At the r²SCAN+U and HSE06 level, Ag1 F6 Mo1 in P-1 shows a position of the strongest infrared absorption band of 624 cm^-1, an intensity of the strongest infrared line of 803 km/mol, a total IR intensity of 2636 km/mol and a largest ω_LO among the polar modes of 720 cm^-1. At the DFT (r2SCAN) level, Cl3 La3 O7 Si2 in P21 shows a position of the strongest infrared absorption band of 919 cm^-1, an intensity of the strongest infrared line of 867 km/mol, a total IR intensity of 10507 km/mol and a largest ω_LO among the polar modes of 1089 cm^-1. According to DFT (r2SCAN), CuInHfSeS2 in Cmcm has a position of the strongest infrared absorption band of 137 cm^-1, an intensity of the strongest infrared line of 1088 km/mol, a total IR intensity of 2860 km/mol and a largest ω_LO among the polar modes of 304 cm^-1. According to DFT (r2SCAN), layered antiperovskite Li7O2Br3 in I4/mmm has a position of the strongest infrared absorption band of 370 cm^-1, an intensity of the strongest infrared line of 2230 km/mol, a total IR intensity of 5671 km/mol and a largest ω_LO among the polar modes of 615 cm^-1. At the r²SCAN+U and HSE06 level, Al1 Mn1 O8 W2 in Pc shows a position of the strongest infrared absorption band of 305 cm^-1, an intensity of the strongest infrared line of 1269 km/mol, a total IR intensity of 13720 km/mol and a largest ω_LO among the polar modes of 878 cm^-1. At the DFT (r2SCAN) level, I2O5 in P21/c shows a position of the strongest infrared absorption band of 497 cm^-1, an intensity of the strongest infrared line of 2152 km/mol, a total IR intensity of 7834 km/mol and a largest ω_LO among the polar modes of 852 cm^-1. According to r²SCAN+U and HSE06, LiCoAsO4 in Pnma has a position of the strongest infrared absorption band of 746 cm^-1, an intensity of the strongest infrared line of 564 km/mol, a total IR intensity of 3545 km/mol and a largest ω_LO among the polar modes of 907 cm^-1. At the r²SCAN+rVV10 and r²SCAN level, double perovskite cesium sodium yttrium chloride shows a position of the strongest infrared absorption band of 276 cm^-1, an intensity of the strongest infrared line of 934 km/mol, a total IR intensity of 1461 km/mol and a largest ω_LO among the polar modes of 314 cm^-1. According to DFT (r2SCAN), CDP in P21 has a position of the strongest infrared absorption band of 2622 cm^-1, an intensity of the strongest infrared line of 3111 km/mol, a total IR intensity of 10737 km/mol and a largest ω_LO among the polar modes of 3044 cm^-1. At the DFT (r2SCAN) level, Nb2 O8 Te1 in C2/m shows a position of the strongest infrared absorption band of 744 cm^-1, an intensity of the strongest infrared line of 3746 km/mol, a total IR intensity of 14379 km/mol and a largest ω_LO among the polar modes of 952 cm^-1. At the DFT (r2SCAN) level, Ba2TiSi2O8 in P4bm shows a position of the strongest infrared absorption band of 907 cm^-1, an intensity of the strongest infrared line of 2516 km/mol, a total IR intensity of 10058 km/mol and a largest ω_LO among the polar modes of 1093 cm^-1. At the r²SCAN+rVV10 and r²SCAN level, Sr4GeP4 in P42/nmc shows a position of the strongest infrared absorption band of 312 cm^-1, an intensity of the strongest infrared line of 1381 km/mol, a total IR intensity of 4568 km/mol and a largest ω_LO among the polar modes of 352 cm^-1. According to DFT (r2SCAN), Ga4 O8 Sn1 in C2/m has a position of the strongest infrared absorption band of 454 cm^-1, an intensity of the strongest infrared line of 1742 km/mol, a total IR intensity of 8486 km/mol and a largest ω_LO among the polar modes of 772 cm^-1. According to DFT (r2SCAN), hafnia in Pbca has a position of the strongest infrared absorption band of 360 cm^-1, an intensity of the strongest infrared line of 682 km/mol, a total IR intensity of 3131 km/mol and a largest ω_LO among the polar modes of 797 cm^-1. According to DFT (r2SCAN), potassium sulphite in P-3m1 has a position of the strongest infrared absorption band of 950 cm^-1, an intensity of the strongest infrared line of 1450 km/mol, a total IR intensity of 2169 km/mol and a largest ω_LO among the polar modes of 1024 cm^-1. At the r²SCAN and HSE06 level, Na5GdMo4O16 in I41/a shows a position of the strongest infrared absorption band of 767 cm^-1, an intensity of the strongest infrared line of 4901 km/mol, a total IR intensity of 15207 km/mol and a largest ω_LO among the polar modes of 951 cm^-1. At the DFT (r2SCAN) level, barium yttrium oxide in Pnma shows a position of the strongest infrared absorption band of 260 cm^-1, an intensity of the strongest infrared line of 2009 km/mol, a total IR intensity of 5912 km/mol and a largest ω_LO among the polar modes of 583 cm^-1. At the DFT (r2SCAN) level, Hf2 O7 Sc2 in C2/m shows a position of the strongest infrared absorption band of 498 cm^-1, an intensity of the strongest infrared line of 2263 km/mol, a total IR intensity of 11548 km/mol and a largest ω_LO among the polar modes of 1001 cm^-1. According to r²SCAN+rVV10 and r²SCAN, Al1 Ba3 Br1 S4 in Pnma has a position of the strongest infrared absorption band of 489 cm^-1, an intensity of the strongest infrared line of 583 km/mol, a total IR intensity of 3033 km/mol and a largest ω_LO among the polar modes of 517 cm^-1. At the DFT (r2SCAN) level, Ga1 Mg1 O4 Sc1 in Imma shows a position of the strongest infrared absorption band of 369 cm^-1, an intensity of the strongest infrared line of 1383 km/mol, a total IR intensity of 5590 km/mol and a largest ω_LO among the polar modes of 742 cm^-1. According to r²SCAN+U and HSE06, F2 Fe1 O8 P2 V1 in P-1 has a position of the strongest infrared absorption band of 818 cm^-1, an intensity of the strongest infrared line of 4640 km/mol, a total IR intensity of 21811 km/mol and a largest ω_LO among the polar modes of 1251 cm^-1. According to DFT (r2SCAN), DyTiO3Cl in C2/m has a position of the strongest infrared absorption band of 353 cm^-1, an intensity of the strongest infrared line of 1434 km/mol, a total IR intensity of 6629 km/mol and a largest ω_LO among the polar modes of 815 cm^-1. According to r²SCAN+rVV10 and r²SCAN, Cd1 Mg1 S1 Se1 in R3m has a position of the strongest infrared absorption band of 313 cm^-1, an intensity of the strongest infrared line of 514 km/mol, a total IR intensity of 1111 km/mol and a largest ω_LO among the polar modes of 356 cm^-1. According to r²SCAN+rVV10 and r²SCAN, Al1 Se1 Si1 in R-3m has a position of the strongest infrared absorption band of 295 cm^-1, an intensity of the strongest infrared line of 503 km/mol, a total IR intensity of 603 km/mol and a largest ω_LO among the polar modes of 459 cm^-1.